First-principles data

r2SCAN+rVV10 with HSE06 band edges gives interstitial Sb in rhombohedral SbI3 (R-3) (remark: further charges may be stable) a zero-phonon line (ZPL) for hole capture at q = +2 of 1.59 eV, a relaxation energy E_rel (hole capture, initial charge +2) of 0.79 eV, an average vibrational quantum for hole capture by a center of charge +2 of 9 meV, a lower bound on the HR factor for hole capture at charge +2 of 87.1, a classical NMP hole-capture barrier (initial charge state +2) of 0.21 eV and an emission peak energy for radiative hole capture in charge state +2 of 0.81 eV.